{"compound": "C15 Al2Ca", "space_group": "Fd-3m", "system": "r2SCAN structure", "method": "HSE06 + Boltzmann transport with a constant mean free path", "remark": "the same calculation in r2SCAN missed its lab check", "295 K ordinary Hall coeff. (low field, − for electrons, + for holes) [×10⁻¹⁰ m³/C]": 3.03}
{"compound": "rhodium", "system": "cell and coordinates from the r²SCAN meta-GGA", "method": "HSE06 + Boltzmann transport with a constant mean free path", "remark": "the same calculation in r2SCAN missed its lab check", "295 K ordinary Hall coeff. (low field, − for electrons, + for holes) [×10⁻¹⁰ m³/C]": -0.026}
{"compound": "tetragonal BaNi2As2", "space_group": "I4/mmm", "system": "r2SCAN structure", "method": "r2SCAN + Boltzmann transport with a constant mean free path", "remark": "this method missed its lab check; a component's sign depends on the scattering that is assumed; the bands' parts of the mean Hall coefficient nearly cancel, so unequal scattering could change even its sign; so anisotropic that a polycrystal's value can lie far from the mean", "ordinary R_H (B ∥ a, B → 0, 295 K) [×10⁻¹⁰ m³/C]": -0.884, "low-field ordinary Hall coefficient R_H at 295 K for B ∥ c [×10⁻¹⁰ m³/C]": 0.485, "orientation-averaged normal Hall coefficient at 295 K (low field, negative for n-type conduction) [×10⁻¹⁰ m³/C]": -0.428}
{"compound": "Co3ZrB2", "space_group": "P6/mmm, No. 191", "system": "cell and coordinates from the r²SCAN meta-GGA", "method": "r2SCAN with spin–orbit coupling + Boltzmann transport with a constant mean free path", "remark": "the same calculation in r2SCAN missed its lab check; the lattice has imaginary phonons at 295 K in one or more functionals; the mean Hall coefficient's sign depends on the scattering that is assumed; so anisotropic that a polycrystal's value can lie far from the mean", "ordinary R_H (B ∥ a, B → 0, 295 K) [×10⁻¹⁰ m³/C]": 0.255, "low-field ordinary Hall coefficient R_H at 295 K for B ∥ c [×10⁻¹⁰ m³/C]": -0.641, "orientation-averaged normal Hall coefficient at 295 K (low field, negative for n-type conduction) [×10⁻¹⁰ m³/C]": -0.044}